Calculated properties

compound	space group	system	functional	remark	result
wurtzite AlN with Ca on 16.7% of the cation sites and Zr on 16.7% of the cation sites	-	(0001) film at -3% biaxial strain, one quasi-random Al32Ca8Zr8N48 cell, lowest unconstrained path found for polarization reversal in 48 formula units	r²SCAN+rVV10	-	transition-state cell volume normalised by the number of cation sites 24.08 Å3; c/a at the transition state 1.687; theoretical bandgap energy (at the transition state) 2.4 eV
InGaZnO4 in a low-density amorphous state at 5.53 g/cm³	-	O atom (neighbours Ga at 1.91 Å (which has 4 O), Zn at 1.98 Å (4 O), Zn at 2.12 Å (4 O), Zn at 2.13 Å (5 O); 2.46 Å from the defect) at an O vacancy (charge +2; the missing O was bonded to 1 In, 1 Ga and 2 Zn; nearest metals Zn at 1.5 Å, Ga at 2.3 Å, In at 2.4 Å, Ga at 3.2 Å and Zn at 3.3 Å), 1 eV broadening, energy scale calibrated to ZnO's measured peak	r²SCAN with a full core hole	not checked against measurements; a learned potential made the glass	peak absorption cross section at the oxygen K edge (1st peak out of 3) 1.23 Mb; cross section at the 2nd of 3 maxima in the O K-edge NEXAFS 1.06 Mb; O K-edge NEXAFS cross section at the 3rd of 3 maxima 0.43 Mb
a-In–Ga–Zn–O with cation ratio In:Ga:Zn = 4:1:1	-	O atom (of a hydroxyl; neighbours Zn at 2.06 Å (which has 4 O), Zn at 2.15 Å (4 O), In at 2.25 Å (6 O); H at 0.973 Å; 0.97 Å from the defect) at interstitial H (charge +1; as a hydroxyl; nearest metals Zn at 2.4 Å, Zn at 2.5 Å, In at 2.6 Å, Ga at 2.6 Å and Ga at 2.8 Å), 1 eV broadening, energy scale calibrated to ZnO's measured peak	r²SCAN with half a core hole	not checked against measurements; a learned potential made the glass	peak absorption cross section at the oxygen K edge (1st peak out of 4) 1.12 Mb; cross section at the 2nd of 4 maxima in the O K-edge NEXAFS 1.22 Mb; O K-edge NEXAFS cross section at the 3rd of 4 maxima 0.64 Mb; oxygen K-edge X-ray absorption cross section at peak 4 of 4 0.55 Mb
amorphous Si4O5N2	-	reaction Si-N + HCl → Si-Cl + H-N of one molecule with one Si-N bond, at one 1.62 Å bond picked for a low transition state, with the attacked Si bonded to 4 N, and the leaving N to 2 Si at an angle of 142° to the bond	PBE0-D3(BJ) on r²SCAN+rVV10 geometries	the same calculation in r2SCAN+rVV10 missed its lab check on reaction energies; a learned potential made the glass; the attacked bond doesn't fully break	Δ_rE relative to the infinitely separated molecule and glass, negative if exoergic -1.00 eV
β-Ga2O3	C2/m	Be atom occupying a Ga lattice site next to Li in an interstitial position (Be(Ga)–Li(i)), charge +1, spin 1/2, on the Ga site with 4 O at a mean 1.84 Å, about Cs symmetry, nucleus: Li with 4 O at 1.78 to 1.97 Å, 1 Be at 2.34 Å and 1 Ga at 2.36 Å, part of the defect, 1.97 Å from the atom with the most spin	HSE06	-	A(⁷Li) principal value (smallest in magnitude) 3.43 MHz; ⁷Li A-tensor eigenvalue with the second-largest absolute value -4.84 MHz; largest-magnitude principal value of the ⁷Li hyperfine tensor -5.44 MHz
bare m-HfO2(-111)	-	band of the antisymmetric N-C stretch of CH3 bonded to N (mixed with the rock of CH3 bonded to N; the higher in wavenumber of 2 such; one mode per cell) at the reacting site after the step SiMe2(NMe2)2 → SiMe2(NMe2)* + NMe2*, 1.3 nm² cell	PBEsol	such values missed their lab check in r2SCAN+rVV10; the product may have lower forms	vibrational frequency in the harmonic approximation 1158 1/cm
alpha-Al2O3	R-3c	Si atom occupying an Al lattice site next to a Zr atom occupying an Al lattice site (Si(Al)–Zr(Al)), charge -1, spin 1/2, about C1 symmetry, nucleus: Zr with 6 O at 2.10 to 2.23 Å, part of the defect and with the most spin	HSE06	this charge is never the stable one	net unpaired spin inside the atomic Voronoi polyhedron 0.633 electrons; atomic s spin population ρ_s (PAW sphere) 0.051 electrons; site-projected net spin of p character (PAW sphere) -0.001 electrons; d contribution to the site's PAW-sphere spin magnetisation 0.484 electrons
cubic BAs	F-43m	Sc atom occupying a B lattice site (Sc(B)), in the growth that favours it most, with chemical potentials relative to the elements of -3.19 eV for Sc and -0.24 eV for B	r²SCAN with HSE06 band edges	not converged with the cell's size; not checked against measurements	formation energy at the VBM for charge state +2 5.26 eV; formation energy at the VBM for charge state +1 5.32 eV; formation energy at the VBM for charge state 0 5.52 eV; formation energy at the VBM for charge state -1 7.57 eV; defect formation energy with E_F halfway between the VBM and CBM 5.52 eV
subsurface N_i in Mo(111)	-	the most weakly bound atom of an adsorbed layer of 9.7 N atoms/nm² (5 per cell), with the others left on the surface, most stable site up to 2.15 Å deep	rev-vdW-DF2	this method missed its lab check on pure metals; the layer reconstructs the surface, and other reconstructions may be lower; metastable, as a structure with one of the layer's atoms under the surface lies lower	energy relative to the N adatom 0.78 eV
BP (F-43m) with Si on 1.56% of the B sites (6.7×10²⁰ cm⁻³)	-	periodic array of neutral dopants, at the undoped r2SCAN lattice, no spin-orbit coupling	r2SCAN	the same calculation in HSE06 missed its lab check	theoretical doping-induced change in the separation of the host-like conduction and valence band edges -0.046 eV
ZnO(10-10) (wurtzite, P6_3mc, bare surface)	-	ligand transfer O* + SOBr2 → O-SOBr* + Br*, which hands Br to a top Zn atom (originally bonded to 3 O), 1.34 nm² cell	ωB97M-V//r²SCAN+rVV10	not checked against measurements	minimum ΔE_rxn over the sites sampled (separated reactants → product) -3.40 eV
amorphous InGaO_x (In/Ga = 1/2)	-	O atom (bonded to 1 In and 3 Ga; 3.48 Å from the defect) at an O vacancy (charge +2; the missing O was bonded to 1 In and 2 Ga; nearest metals Ga at 1.7 Å, Ga at 2.0 Å, In at 2.5 Å, Ga at 3.0 Å and Ga at 3.0 Å)	r2SCAN	not checked against measurements; a learned potential made the glass; without the cell's charged background, about 0.2 eV higher per unit of positive charge; with the core hole its sign may differ	O 1s XPS binding energy shift (initial-state approximation) referenced to the mean of all O sites in the defect-free film -0.12 eV; O 1s BE shift (initial state only, same atom, defective minus pristine) -0.03 eV
the gas-phase dissociative ionization e⁻ + WCl5(NHtBu) → WCl4(NHtBu)⁺ + Cl + 2 e⁻	-	-	r²SCAN-D4//ωB97X-D3(BJ)	not checked against measurements	thermodynamic threshold (T = 0 K) 9.87 eV
amorphous InGaO_x (In/Ga = 2/1)	-	O atom (bonded to 3 In and 1 Ga; 3.96 Å from the defect) at an O vacancy holding two H (charge 0; as two H on metals; the missing O was bonded to 2 In and 1 Ga; nearest metals Ga at 1.9 Å, In at 2.0 Å, In at 2.1 Å, In at 3.4 Å and In at 3.8 Å)	LAK on r²SCAN geometries	such values missed their lab check; a learned potential made the glass; the structure isn't a minimum in HSE06; includes a lasting rearrangement of the glass; the sign means little, as η is near 1	¹⁷O QCC (C_Q) -2.42 MHz
H/Ge(001)-(2×1)	-	reaction GeH3(g) + H* → GeH4(g) (abstraction by a radical) at a surface Sn atom next to Ge, 2.56 nm² cell	r²SCAN+rVV10	-	ZPE correction to the reaction energy, separated reactants → separated products 0.09 eV
triclinic Ge4SeS3	P-1	Al in an interstitial position (Al(i)), an ordered alloy	DD-RSH-CAM	a further charge may be stable; a lower state may be missing; this method missed its lab check	most positive stable charge 3 e; lower limit of the stable charge states 0.00 e
a single N adatom on Al(110)	-	-	r²SCAN+rVV10	this method missed its lab check on barriers	surface migration energy by the hopping mechanism, easiest direction 0.796 eV
hexagonal Ti5Si3	P6_3/mcm	Cr atom occupying a Ti lattice site (Cr(Ti)), the lowest of the inequivalent sites	optB86b-vdW on r²SCAN geometries	not checked against measurements	solution energy of Cr relative to bulk Cr and bulk Ti 0.49 eV
gas-phase conversion of Sn(CH3)4 to Sn(CH3)3Br via protonolysis by HBr with release of CH4	-	-	transition-state theory with Eckart tunneling on r²SCAN-D4//ωB97X-D3(BJ)	the same calculation in ωB97M-V missed its lab check on rates	log₁₀ of the second-order rate constant (cm³ molecule⁻¹ s⁻¹) in the infinite-pressure limit at 100 °C -20.6; log₁₀ of the second-order rate constant (cm³ molecule⁻¹ s⁻¹) in the infinite-pressure limit at 200 °C -19.0; log₁₀ of the second-order rate constant (cm³ molecule⁻¹ s⁻¹) in the infinite-pressure limit at 300 °C -17.9; log₁₀ of the second-order rate constant (cm³ molecule⁻¹ s⁻¹) in the infinite-pressure limit at 400 °C -17.1
bare NiAl(110)	-	ordered monolayer of the phosphonic acid C11H26NO3P (R-PO(OH)2 → RPO3H* + ½ H2, R = 11-aminoundecyl), 4.33 molecules per nm², 1 per cell	optB88-vdW on rev-vdW-DF2 geometries	this kind of calculation missed its lab check; such changes were mostly too negative; noisy by about 0.05 eV	work function difference (coated minus uncoated) -2.85 eV
the reaction Si3H8* → SiH3SiHSiH3* + H* on Ru/Si-terminated CsCl-type RuSi(110) precovered with 12.3 O per nm²	-	0.97 nm² cell	rev-vdW-DF2	the layer has a lower arrangement that the search missed; the barrier may be too high, as the path starts above the reactants' lowest state; the surface itself rearranges; counts from the reactant's rearranged layer; the top may be too high, as its layer is in a higher form than the reactant's; the search may have missed a lower arrangement of the layer; may include a further rebuilding of the surface; a lower path, on which other bonds change too, may exist	stretched Si-H bond length in the TS geometry (bond breaking) 1.67 Å; TS imaginary mode frequency with a frozen slab (absolute value) 74 1/cm; q_Bader(ads) at the TS 0.15 e; ΔE_ZPE‡ for the forward reaction 0.02 eV
La_Si near the a-La2O3/a-SiO2 interface	-	6.1 Å into the amorphous SiO2 from interface 1, at a site bonded to 4 O	HSE06	one site in one model	net spin magnetic moment in charge state -1 0.00 μ_B; length of the shortest bond formed by the La atom, with O, charge state -1 2.207 Å; atomic charge of La in the intrinsic atomic orbital basis, charge state -1 1.31 e
reaction Ru(C6H6)(chd)* → Ru(cyclo[CCHCHCHCHCH])(chd)* + H* on Al/Ru-terminated RuAl(110)	-	chd: 1,3-cyclohexadiene	optB88-vdW//rev-vdW-DF2	the same calculation in rev-vdW-DF2 missed its lab check	intrinsic activation energy of the surface step, from the adsorbed reactant 0.26 eV; apparent activation energy relative to the gas-phase reactant -0.83 eV
Si2H6* → SiH3SiH2* + H* on Si-terminated IrSi(011) (b < a < c) with 5.1 F nm⁻² preadsorbed	-	1.57 nm² cell	harmonic transition-state theory on r²SCAN+rVV10//rev-vdW-DF2	the same calculation in rev-vdW-DF2 missed its lab check on clean surfaces' barriers; a bond is so stretched that an adsorbate may be little more than its pieces	lg(k_rev/s⁻¹) at 300 °C, site-normalised, unit coverages -7.5